We ran r²SCAN+rVV10 on Ca₂LaNbO₆ (R3, no. 146) (biaxially strained by +2% in the (0001) plane) and found that its ΔE vs. the undeformed cell is 8.786 meV per atom and its mean in-plane normal stress in the tension-positive convention is 4.885 GPa.
We ran GFN1-xTB (tight binding) on zinc-blende AlP (F-43m) (-2.4% biaxial strain in the (111) plane) and found that its ΔE vs. the undeformed cell is 12.44 meV per atom and its mean in-plane normal stress in the tension-positive convention is -4.055 GPa.
When beta-TeO₃ is calculated with r²SCAN+D3(BJ), the minimum optical phonon frequency ω_min at the Γ point (imaginary modes negative) is 228.3 cm-1, the average ε∞ is 4.514 and the n_avg (long-wavelength limit, mean over directions) is 2.125.
When Pb₃O₄ (Pbam, no. 55) (biaxially strained by -1.5% in the (100) plane) is calculated with DFT (r2SCAN), the lattice constant a is 7.008 angstrom, the b-axis lattice constant is 9.798 angstrom, the length of lattice vector c is 3.398 angstrom, the density is 9.759 g/cc, the mean nearest-neighbour distance is 2.216 angstrom and the minimum first-shell distance around O is 2.157 angstrom. Measurements on unstrained Pb3O4 (minium, P42/mbc) find a density of 9100 kg/m³.
We ran HSE06+D3(BJ) on BiSbSTe₂ (Cm, no. 8) (+2% axial strain along [010] at fixed cross-section) and found that its computed electronic band gap is 0.75 eV.
When Cu₂NiZrO₄ (P2/m, no. 10) is calculated with PBEsol+U, the total magnetic moment per atom is 0.25 μB per atom.
When BaSrPdAg (Amm2, no. 38) (biaxially strained by +1% in the (001) plane) is calculated with hybrid DFT (HSE06), the computed electronic band gap is 0.00 eV.
When Zr₆PdSb (Pm-3, no. 200) is calculated with hybrid DFT (HSE06), the DOS within ~0.2 eV of EF is 0.624 states/eV per atom.
When CsIrS2 (R3m) is calculated with r²SCAN+D3(BJ)-ATM, the average ε∞ is 8.115 and the n_avg (long-wavelength limit, mean over directions) is 2.849.
We ran DFT-PBEsol on La3Se2SF3 (R32) and found that its mh* (harmonic average over directions) is 0.526 mₑ, its polycrystalline shear modulus in the Voigt-Reuss-Hill approximation is 43.13 GPa, its Hill Young's modulus EH is 111.6 GPa, its C11 is 175.5 GPa and its C12 is 97.64 GPa.
When Hg₂SiS₄ (I-42m, no. 121) is calculated with DD-r²SCANH, the computed minimum vertical band gap is 2.652 eV.
When MoPt (P4/mmm, no. 123) is calculated with DFT (r2SCAN), the volume per atom is 15.1 Å^3/atom.
We ran DFT-PBEsol on ScTaO4 (C2/c) and found that its volume per atom is 10.9 Å^3/atom.
We ran HSEsol on Hf₂NbRh₆Zn₃ (Immm, no. 71) (uniaxial [010] strain of -2.25%) and found that its computed electronic band gap is 0.00 eV.
We ran MACE-MPA-0 (machine-learned potential) on BaZrSiO₅ (C2/c, no. 15) and found that its formation enthalpy is -3.24 eV per atom.
When K2Na2GeO4 (C2/m) (on the lattice of K2Na2SnO4) is calculated with r²SCAN+D3(BJ) (remark: without LO-TO splitting), the top zone-centre optical mode is 518 cm-1.